Calculated properties

* ordered W1.5Mo0.5TaBP (Pm, No. 6): TPSS (remark: doubtful: it includes the strain energy of another functional's geometry) enthalpy of mixing ΔH_mix from the Amm2 end members W3Mo3B2P2 and W3Ta3B2P2 -6.759 meV per atom